We ran r²SCAN on the (10-2) surface of monoclinic Zn2(BO3)(OH) in P21 (ZnO termination above Zn, from the bulk band edges) and found that its ionisation energy is 6.71 eV.

We ran r²SCAN+U+rVV10 on the (110) surface of orthorhombic Tl2MnF5·H2O in Cmcm (a half layer of Tl termination above O, from the bulk band edges) and found that its ionisation energy is 6.27 eV.

We ran HSE06 on the (001) surface of monoclinic boron carbide in Cm (2 B termination above BC, from the bulk band edges) and found that its ionisation energy is 6.26 eV.

When the (10-10) surface of rhombohedral YAg3Te3 in R-3 (a half layer of YAg3Te3 termination above YAg3Te3, from the bulk band edges) is calculated with r²SCAN+rVV10, the ionisation energy is 4.90 eV.

When the (011) surface of orthorhombic Pb6CdTeO10 in C2221 (2 Pb (out of Pb2O2) termination above 2 O (out of Pb2O2) and PbO, from the bulk band edges) is calculated with HSE06, the ionisation energy is 5.82 eV.

We ran HSE06 on the (100) surface of CsTiF4 in P4/nmm (ending in half a plane of CsF over F, from the bulk band edges) and found that its ionisation energy is 4.34 eV.

When the (111) surface of Zr3SnO8 in P-43m (ending in O over 3 O, from the bulk band edges) is calculated with HSE06, the ionisation energy is 8.26 eV.

We ran HSE06 on the (010) surface of monoclinic cesium diuranate in C2/m (Cs2U2O7 termination above Cs2U2O7, from the bulk band edges) and found that its ionisation energy is 5.45 eV.